Computed values

With DFT-r2SCAN, we obtain for the recoil ejection of SiF3 from the surface of H-terminated Si(100)-(2×1) (one H per dimer atom) after addition of 2.5 HF per nm² (kick along the outward normal to the group SiF3 as a whole, which has 1 Si-Si bond to the surface and whose Si lies 0.93 Å below the highest atom, 1.18 nm² cell at 0 K) a length of its Si-Si bond to the surface (before the kick) of 2.35 Å, a mean Si-F bond length within the group (before the kick) of 1.60 Å and a total Bader charge of the group before recoil of -0.41 e.